DFT results

According to r2SCAN+rVV10, ZrCl4 on bare Si(111)-(2×2) featuring adatoms and rest atoms (non-dissociative adsorption, θ = 0.65 nm⁻²) (remark: partly dissociated, with a bond stretched by over 18%; at best metastable, as a reacted form is lower in r2SCAN+rVV10) has a shortest bond from adsorbate Zr to surface Si of 2.75 Å, a shortest bond from adsorbate Cl to surface Si of 2.22 Å and a largest Δd(Zr-Cl) on adsorption of 0.467 Å.